Simulation summary

HSE06 (relaxed in HSE06) predicts that Cl on O's site in amorphous In-Ga-Zn oxide (In:Ga:Zn = 3:1:1) (Fermi level at the conduction band minimum, against ½Cl2 and ½O2) (remark: a learned potential made the glass; not checked against measurements; some sites trap no further electrons) has a site-to-site standard deviation of the formation energy in charge state +1 of 0.72 eV.
HSE06 (relaxed in HSE06) predicts that interstitial Cl in amorphous Ga-Zn oxide (Ga:Zn = 1:1) (Fermi level at the conduction band minimum, against ½Cl2) (remark: a learned potential made the glass; not checked against measurements) has a site-to-site standard deviation of the formation energy in charge state -1 of 0.51 eV.